First-principles data

r²SCAN predicts that PbTi2SnO6 in P4mm ((110) plane strained biaxially by +1.5%, remaining dimensions unchanged) has an orientationally averaged effective hole mass (harmonic average) of 0.559 m₀, a ΔE vs. the undeformed cell of 2.711 meV/atom and a mean in-plane normal stress in the tension-positive convention of 2.561 GPa.
GGA-PBEsol gives lithium niobite (LiNbO2) (ε_biax = +1% in the (11-20) plane) an orientationally averaged effective hole mass (harmonic average) of 0.649 m₀, a ΔE vs. the undeformed cell of 1.768 meV/atom and a mean in-plane normal stress in the tension-positive convention of 3.477 GPa.
r²SCAN gives vacancy-ordered double perovskite Cs2SnCl6 (ε_biax = -1.2% in the (001) plane) (remark: doubtful) an orientationally averaged effective hole mass (harmonic average) of 1.792 m₀.
GGA-PBE predicts that tetragonal SrTiO3 in I4/mcm (ε_biax = -1% in the (001) plane) (remark: doubtful) has an orientationally averaged effective hole mass (harmonic average) of 1.658 m₀.
GLLB-SC gives BaPbTi2O6 in Amm2 (at 9 GPa) (remark: doubtful) an orientationally averaged effective hole mass (harmonic average) of 0.951 m₀.
GGA-PBEsol predicts that KLaHfPbO6 in F-43m (remark: doubtful) has an orientationally averaged effective hole mass (harmonic average) of 1.363 m₀.
GGA-PBE gives Ag3AuCl4 in P-43m an orientationally averaged effective hole mass (harmonic average) of 0.750 m₀.
GGA-PBEsol predicts that Cs2TiCl6 in Fm-3m (at 4.5 GPa) (remark: doubtful) has an orientationally averaged effective hole mass (harmonic average) of 1.740 m₀.
GGA-PBEsol gives YLuSi2O7 in C2 (on the lattice of LuInSi2O7) an orientationally averaged effective hole mass (harmonic average) of 2.774 m₀.
In the lab, unstrained GaAs (F-43m) shows a hole mass of 0.45 m_e (valence band mass). DFT-LDA gives wurtzite GaAs (uniaxial [11-20] strain of -2.25%) an orientationally averaged effective hole mass (harmonic average) of 0.075 m₀, a ΔE vs. the undeformed cell of 4.423 meV/atom and a uniaxial stress (tension positive) of -2.835 GPa.
GGA-PBEsol predicts that ordered In0.375Ga0.25Al0.375P in Cm (ε_biax = +0.75% in the (001) plane) has an orientationally averaged effective hole mass (harmonic average) of 0.252 m₀, a ΔE vs. the undeformed cell of 1.153 meV/atom and a mean in-plane normal stress in the tension-positive convention of 1.154 GPa.
GGA-PBEsol gives MgGeO3 in C2/m (+2% biaxial strain in the (001) plane, other dimensions held) an orientationally averaged effective hole mass (harmonic average) of 2.977 m₀ and a mean in-plane normal stress in the tension-positive convention of 5.585 GPa.